Formula; Space group; System; Theory; Remark; Result
gas-phase reaction Mo(EtCp)2H2 → Mo(EtCp)2H + H; -; -; PBE0-D3(BJ); -; "d(Mo-H) to the leaving ligand in the reactant 1.674 Å; sum of Wiberg-Mayer bond orders to the leaving ligand 0.76; relaxed force constant of the cleaved bond, before cleavage 214 N/m; net Bader charge on the leaving group in the reactant -0.26 e; electronic bond dissociation energy without fragment relaxation 296 kJ/mol"
(2×1)-reconstructed Si(100) surface with one Si–OH and one Si–H per dimer, all Si–OH on the same side of the row; -; Mg atom (bonded to 10 C, and to O of the surface) of intact adsorbed MgCp2, coverage 0.85 per nm²; HSE06 ΔSCF on r2SCAN+rVV10 geometries; not checked against measurements; core-level Mg 2p3/2 binding-energy shift (relative to Mg bonded to 10 C in gaseous MgCp2) -1.24 eV
gas-phase dissociation tBu-dad → (CH3)3CNCHCHNC(CH2)(CH3)2 + H; -; parent molecule: 1,4-di-tert-butyl-1,4-diazabutadiene; PBE0-D3(BJ)//ωB97X-D3(BJ); not checked against measurements; bond dissociation energy D_0 4.18 eV
wurtzite GaN; P63mc; Mn on Ga's site, with the pure elements as reservoirs; r2SCAN with HSE06 band edges; not checked against measurements; "formation energy with the Fermi level at midgap 1.32 eV; most stable charge state with the Fermi level at midgap 0.00 e"
the gas-phase reaction TaF4(NHtBu) → TaF4 + NHtBu; -; -; a collision-limit estimate on ωB97M(2)//PBE0-D3(BJ); not checked against measurements; "upper limit of log10 k∞ (k∞ in s⁻¹) at 200 °C -23.6; upper limit of log10 k∞ (k∞ in s⁻¹) at 300 °C -15.9; upper limit of log10 k∞ (k∞ in s⁻¹) at 400 °C -10.6"
dehydrated amorphous SiO2 with 1.4 free OH groups per nm² and strained, exposed Si atoms; -; reaction Si3H8 → SiH2(SiH3)* + SiH3* (opening one of the surface's Si-O bonds), 1.45 nm² cell, gas at 10 Pa; transition-state theory on ωB97M-V//r2SCAN+rVV10; "r2SCAN+rVV10 missed its lab check on sticking probabilities; one patch of a glass that a learned potential made; the slab has a lower form; with estimated vibrations"; log10 of the rate constant from the adsorbed state in s⁻¹ at 250 °C -0.4
fluorite CaF2; -; Si_Ca; DD-RSH-CAM; -; "no-phonon line energy for hole trapping by the defect in charge state -1 10.57 eV; reorganization energy for hole capture by the q = -1 defect 2.54 eV; ⟨ħω⟩ (h⁺ capture, initial q = -1) 39 meV; lower bound on the electron–phonon coupling strength (Huang–Rhys S) for hole capture at defect charge -1 64.3; classical barrier height E_b for nonradiative h⁺ capture at q = -1 6.35 eV; PL band maximum ħω_max for radiative capture of a VBM hole in charge state -1 8.03 eV"
bare α-Al2O3(0001); -; "surface Al atom (bonded to H and 3 O; 0.6 Å above the adsorbate-free surface's top heavy atom) beside reacted AlHMe2 (split into CH3Al (on O), H (on Al) and CH3 (on Al)), coverage 0.73 per nm²"; PBEsol ΔSCF on r2SCAN+rVV10 geometries; "its lab check passed, but had no case like this; other products may be lower"; Al 2p3/2 relative binding energy (substrate line set to zero) -0.72 eV
pair of bare Ru(0001) and, as its reference, amorphous SiO2 with 4.1 OH/nm²; -; "initial uptake of (2,4-dimethylpentadienyl)(ethylcyclopentadienyl)ruthenium after the inhibitor (dimethylamino)trimethylsilane (100 Pa; a layer with a one-molecule gap in each cell wherever it stays), precursor at 10 Pa"; transition-state theory on optB88-vdW//r2SCAN+rVV10 (no better than guessing on published processes); "r2SCAN+rVV10 missed its lab check on sticking probabilities; first steps on ideal surfaces, not a film's selectivity; one patch of a glass that a learned potential made; the slab has a lower form; this approach missed its lab check on selectivity; uptake on Ru(0001) may be too high; uptake on SiO2 is rough"; "log10 of the uptake rate ratio of Ru(0001) to SiO2 at 150 °C 15.7; log10 of the uptake rate ratio of Ru(0001) to SiO2 at 250 °C 13.8"
gas-phase ion-pair dissociation e⁻ + AlCl2(OH) → AlCl(OH)⁺ + Cl⁻ + e⁻; -; -; r2SCAN-D4//ωB97X-D3(BJ); not checked against measurements; thermochemical threshold at 0 K 9.06 eV
SiMe3(OEt) adsorbed on bare monoclinic WO3(001); -; coverage 0.92 per nm², intact; r2SCAN+rVV10; at best metastable, as a reacted form is lower in r2SCAN+rVV10; "shortest bond from adsorbate H to surface W 2.61 Å; largest Si-C bond length change, adsorbed minus free molecule 0.011 Å"
gas-phase dissociation Al(tBu)2⁺ → Al(tBu) + tBu⁺; -; -; ωB97M-V//ωB97X-D3(BJ); not checked against measurements; energy of dissociation at 0 K 2.11 eV
gaseous HfH3(SH)⁺; -; doublet, rearranged, cation of: trihydrido(sulfanyl)hafnium; ωB97X-D3(BJ); -; "ZPVE 0.804 eV; lowest harmonic vibrational wavenumber 193 cm⁻¹; max. harmonic vib. freq. 3556 cm⁻¹"
Cl substituting for Si at the coincidence interface of Pnma NiSi(010) with two sheets of graphene; -; most stable site, one solute atom per 1.13 nm², matched at 4:21 surface cells, rotated by 12.6°, graphene strained by 2.4% and 1%; r2SCAN+rVV10; an idealized interface, with no sites tried inside the graphene; "r_min(Cl–Si) measured from the solute 2.15 Å; r_min(Cl–Ni) measured from the solute 2.26 Å; r_min(Cl–C) measured from the solute 2.82 Å; net Bader charge of the Cl solute -0.73 e; atomic volume of the Cl solute (Voronoi) 21.6 Å^3"
aqueous conversion of [Sn(NH3)2(OH)(H2O)]⁺ (distorted seesaw, singlet) to [Sn(NH3)2(OH)]⁺ (trigonal pyramidal, singlet); -; balanced by liquid water; PBE0-D3(BJ)/SMD//B3LYP-D4 with no outer waters; not checked against measurements; Gibbs energy change under standard-state conditions at 25 °C -8.6 kJ/mol
added Si atom in a-Ta4N; -; relaxed from the largest voids, mean over sites; RPBE on r2SCAN geometries; "the same calculation in r2SCAN missed its lab check; a learned potential made the glass; single hops understate the barrier to diffusion"; "single-hop diffusion barrier, easiest hop 2.00 eV; solution energy at the transition state of the lowest-barrier hop (bulk Si reference) 0.75 eV"
aqueous conversion of [ScF(H2O)5]²⁺ (octahedral, singlet) to [ScF(H2O)6]²⁺ (pentagonal bipyramidal, singlet); -; balanced by liquid water; PBE0-D3(BJ)/SMD//B3LYP-D4 with no outer waters; not checked against measurements; Gibbs energy change under standard-state conditions at 25 °C 15.8 kJ/mol
gaseous GaMe2(NMe2); -; name: (dimethylamido)dimethylgallium; ωB97M-V without VV10//ωB97X-D3(BJ); not checked against measurements; mean static electronic polarizability ⟨α⟩ 13.5 Å^3
Mn at the (10-11)[1-210] symmetric tilt grain boundary in hcp Ru; -; substituting for Ru, 7.6 solute atoms per nm²; DFT (LDA); the functionals differ on the solute's moment; local magnetic moment on the Mn solute 0.00 μ_B
amorphous In-Ga oxide (In:Ga = 1:2); -; "Ga atom (bonded to 4 O; 3.01 Å from the defect) at an O vacancy holding one H (charge +1; as H on metal; the missing O was bonded to 2 In and 1 Ga; nearest metals Ga at 1.9 Å, In at 2.2 Å, In at 2.4 Å, Ga at 3.0 Å and Ga at 3.4 Å)"; DFT (r2SCAN); "such values missed their lab check; a learned potential made the glass"; "⁷¹Ga quadrupole coupling C_Q (eQV_zz/h) -12.0 MHz; η (EFG) 0.61"
the gas-phase dissociative electron attachment e⁻ + GaMeCl2 → GaCl2⁻ + CH3; -; -; r2SCAN-D4//ωB97X-D3(BJ); not checked against measurements; thermochemical threshold at 0 K 0.02 eV
surface obtained from bare a-InGaZnO4 by exchanging 1.7 O per nm² for 2 F apiece; -; removal of one surface atom as GaF3(g), 1.16 nm² cell; RPBE//r2SCAN+rVV10; "not checked against measurements; an upper bound; one patch of a glass that a learned potential made"; removal energy at the easiest site found, with any ligands taken from the surface 2.84 eV
polar orthorhombic HfO2; Pca2_1; Ti_Hf–N_O complex, in its lowest form at each charge; hybrid DFT (HSE06); not checked against measurements; "defect relaxation volume in charge state -1 at E_F = E_VBM -1.2 Å^3; trace of the relaxation volume tensor for q = -1, E_F at the CBM -2.6 Å^3; linear strain dependence of the formation energy under in-plane biaxial tension on (001), defect charge -1, Fermi level pinned at the valence band edge 35 meV/%; strain derivative of the defect formation energy under uniaxial tension along [100], charge state -1, Fermi level at the VBM 15 meV/%"
MnP-type PdSn; -; r2SCAN structure, axes b < a < c; DFT-PBEsol; -; "ρ₀λ product along a (constant mean free path approximation) 15.6 ×10⁻¹⁶ Ω m²; ρλ along the b axis at constant λ 15.3 ×10⁻¹⁶ Ω m²; ρ₀λ product along c (constant mean free path approximation) 20.6 ×10⁻¹⁶ Ω m²; ratio λ/⟨σ⟩ of mean free path to direction-averaged conductivity (constant λ) 16.8 ×10⁻¹⁶ Ω m²"